Calculated properties

With r2SCAN+rVV10, we obtain for Th2SbTe [Fm-3m] a bulk modulus B of 91 GPa.
With r²SCAN, we obtain for Tl2Mg3PdO8 [R-3m] a bulk modulus B of 143 GPa.
With r2SCAN+U, we obtain for Ti2RuIr2SiO12 [Cmmm] a bulk modulus B of 267 GPa.
With GGA-PBEsol, we obtain for Cu6PdAl7Se14 [P-4m2] a bulk modulus B of 74 GPa.
Calculations on CoFe2In3GaO10 [R3m] with r2SCAN+U yield a bulk modulus B of 184 GPa.
With r²SCAN, we obtain for Be5BO5N [P3m1] a bulk modulus B of 249 GPa.
With r²SCAN, we obtain for Tb3Cr3Te4 [Pm] a bulk modulus B of 50 GPa.
With r2SCAN+U, we obtain for NaFeGa4O8 [Cm] a bulk modulus B of 176 GPa.